First-principles data

We ran r2SCAN+DMFT at 600 K with U = 7.8 eV and no U on the anions, paramagnetic on AgTa2F12 (space group P-1) (u: 7.8, double counting: following, kelvin: 600) and found that its DMFT spectral gap in the paramagnetic state is 2.3 eV, its maximum persistent local magnetic moment along one axis in the paramagnetic state (DMFT) is 0.76 μB and its maximum root-mean-square z component of the instantaneous local moment in DMFT is 0.87 μB.
We ran r2SCAN+DMFT at 600 K with a fixed double counting, paramagnetic on eta-Fe5Si3 (double counting: fixed, kelvin: 600) and found that its DMFT spectral gap in the paramagnetic state is 0.0 eV. In experiments on Fe5Si3 (P63/mcm), the band gap is 0 eV (metallic, no gap).
When Fe5Ni6Ge (space group Immm) (double counting: fixed, kelvin: 600) is calculated with r2SCAN+DMFT at 600 K with a fixed double counting, paramagnetic, the DMFT spectral gap in the paramagnetic state is 0.0 eV.
We ran r2SCAN+DMFT at 600 K, paramagnetic on Ca5Ir3O12 (space group P-62m) (double counting: following, kelvin: 600) and found that its DMFT spectral gap in the paramagnetic state is 0.0 eV.
We ran r2SCAN+DMFT at 600 K, paramagnetic on Ba2CuIrO6 (space group I4/m) (double counting: following, kelvin: 600) and found that its DMFT spectral gap in the paramagnetic state is 0.0 eV, its maximum persistent local magnetic moment along one axis in the paramagnetic state (DMFT) is 0.79 μB and its maximum root-mean-square z component of the instantaneous local moment in DMFT is 0.92 μB.
When Ni2SiO4 (space group Fd-3m) (double counting: following, kelvin: 600) is calculated with r2SCAN+DMFT at 600 K with no U on the anions, paramagnetic, the DMFT spectral gap in the paramagnetic state is 4.4 eV, the maximum persistent local magnetic moment along one axis in the paramagnetic state (DMFT) is 1.84 μB and the maximum root-mean-square z component of the instantaneous local moment in DMFT is 1.88 μB.
We ran r2SCAN+DMFT at 600 K with a fixed double counting, paramagnetic on NaMnGe (space group P4/nmm) (double counting: fixed, kelvin: 600) and found that its DMFT spectral gap in the paramagnetic state is 0.0 eV, its maximum persistent local magnetic moment along one axis in the paramagnetic state (DMFT) is 3.30 μB and its maximum root-mean-square z component of the instantaneous local moment in DMFT is 3.53 μB.
When Mn3Fe (space group Pmmm) (double counting: fixed, kelvin: 600) is calculated with r2SCAN+DMFT at 600 K with a fixed double counting, paramagnetic, the DMFT spectral gap in the paramagnetic state is 0.0 eV, the maximum persistent local magnetic moment along one axis in the paramagnetic state (DMFT) is 2.59 μB and the maximum root-mean-square z component of the instantaneous local moment in DMFT is 3.09 μB.